We ran GGA-PBEsol on interstitial O at the Σ3 (112)[1-10] symmetric tilt grain boundary in L12 Al3Sc (0.61 solutes per nm² of boundary) (remark: not checked against measurements) and found that its E_seg at the most stable site vs. the same site type in bulk Al3Sc (negative if bound) is -1.11 eV.